## α-cristobalite SiO2(101) slab with 4.9 single Si–OH groups per square nanometer of surface, reaction O-GaEt2* + H → O-GaEt(CH2CH2)* + H2 (hydrogen abstraction by a radical; following O-H* + GaEt3 → O-GaEt2* + C2H6; the grafted Ga is bonded to one O and one OH of the surface), 1.63 nm² cell
HSE06-D3(BJ)//r2SCAN+rVV10 results
remark: not checked against measurements
activation energy Ea measured from the adsorbed state: 0.19 eV
transition state energy ETS referenced to the non-interacting reactants: 0.22 eV
E(TS) − E(adsorbed products): 0.45 eV
overall kinetic barrier (largest E_later − E_earlier over all pairs of states, counting desorption): 0.22 eV

## Ge(110), with one H on each top Ge atom, etch step Br2(g) → Br (on a further Ge) + Br (on the site's own Ge), with the surface's Ge-Ge and Ge-Ge parted, and Ge-H formed (the first reaction of Br2 near the Ge-Ge chain bond of (*Ge)(*GeH)2GeH), 1.36 nm² cell
r2SCAN+rVV10 results
remark: this method missed its lab check on barriers; another bond may react more easily
Ea (from the adsorbed state): 0.80 eV
transition state energy ETS referenced to the free reactants: 0.43 eV
energy barrier for the reverse reaction: 1.14 eV

## Si(100)-(2×1), with one I on each dimer atom, etch step (*Si)2(*SiI)SiI + HF(g) → (*Si)2(*SiI)SiF + HI(g) (HF replacing I), 1.18 nm² cell
r2SCAN+rVV10 results
remark: this method missed its lab check on barriers; includes the strain of a crowded layer
Ea (from the adsorbed state): 1.19 eV
transition state energy ETS referenced to the free reactants: 0.95 eV
E(TS) − E(adsorbed products): 1.62 eV